We ran r²SCAN on the FeCo2Pt5Ni2(1 1 0) surface [P2/m] (6.9 Å slab) and found that its workfunction is 4.87 eV.

We ran PBEsol on the SrMnSb2(1 0 1) surface [P4/nmm] (4.1 Å slab) (remark: not the ground state) and found that its workfunction is 3.99 eV.

When the (001) surface of Hf6Fe5Ni [Immm] (13.2 Å film) is calculated with r²SCAN, the workfunction is 4.31 eV.

We ran BLYP on the (010) surface of Zr2NiCu [P21/m] (6.2 Å film) and found that its workfunction is 3.02 eV.

We ran r²SCAN on the Hf4ZnAlN2(11-20) surface [P-6m2] (8.0 Å slab) and found that its workfunction is 3.17 eV.

We ran WC on the Ti3VC2P2(11-20) surface [P3m1] (7.8 Å slab) and found that its workfunction is 4.08 eV.

We ran HSE03 on the (11-20) surface of Mg3Pd4Al2 [P-3m1] (8.7 Å film) and found that its workfunction is 4.20 eV.

We ran HSE06 on the (001) surface of AuAgSn2 [P21/m] (14.1 Å film) and found that its workfunction is 4.14 eV.

We ran HSE06 on the Rh3Ga2Al2(0001) surface [R-3m] (13.5 Å slab) (remark: doubtful) and found that its workfunction is 4.59 eV.

We ran PBEsol on the (101) surface of Y2Sc4Sn3O2 [I4/mmm] (4.3 Å film) and found that its workfunction is 2.87 eV.

When the TiSi(0 1 0) surface [Cmmm] (12.4 Å slab) is calculated with r2SCAN+rVV10, the workfunction is 3.62 eV.

We ran r²SCAN on the CoPt4Ni(1 0 1) surface [P4/mmm] (10.5 Å slab) and found that its workfunction is 4.91 eV.

When a neutral vacant Zn site in a sheet of MgZnBi (24-atom host supercell) is calculated with r²SCAN (remark: doubtful), the workfunction is 4.23 eV.

We ran v2-sregTM on the YNiGa(0 1 0) surface [Pnma] (8.5 Å slab) and found that its workfunction is 3.81 eV.

When a (010) film of La2C2O (around 9 Å in thickness, indices relative to the ordered structure's axes, outermost C exchanged for Si) is calculated with BLYP, the workfunction is 2.69 eV.

When the TiIrPt(11-20) surface [P63/mmc] (8.7 Å slab) is calculated with HSE06, the workfunction is 4.91 eV.